Ti2AgN (space group #164) by r²SCAN => E_coh per atom 5.28 eV atom⁻¹, density of states at the Fermi level 0.608 per eV per atom
MgNbO3 (space group #2), no spin by r²SCAN => E_coh per atom 6.19 eV atom⁻¹
In3Zr6N4 (space group #194) by r²SCAN => E_coh per atom 5.95 eV atom⁻¹, density of states at the Fermi level 0.652 per eV per atom
TaMo5N9 (space group #8) by r²SCAN => E_coh per atom 5.93 eV atom⁻¹, density of states at the Fermi level 0.16 per eV per atom
LuY4Co4Al3 (space group #26) by r²SCAN => E_coh per atom 4.44 eV atom⁻¹, density of states at the Fermi level 0.631 per eV per atom
Ta7In2C6 (space group #164) by r²SCAN => E_coh per atom 7.66 eV atom⁻¹, density of states at the Fermi level 0.257 per eV per atom
KBa3Sr4Ir4Ta4O24 (space group #215) by r²SCAN => E_coh per atom 6.16 eV atom⁻¹, density of states at the Fermi level 0.335 per eV per atom
MgAlBO4 (space group #1) by r²SCAN => E_coh per atom 6.26 eV atom⁻¹